crystal & space group & method & average volume per atom [Å^3/atom] \\
\hline
Cs$_2$CdHfO$_4$ & P2/m, No. 10 & r2SCAN & 17.4 \\
ScNiP & Pnma, No. 62 & r2SCAN & 13.8 \\
KTaSe3 & P21/c & r2SCAN & 28.7 \\
Na3Ac2Ta3O12 & R-3 & HSE06 & 13.1 \\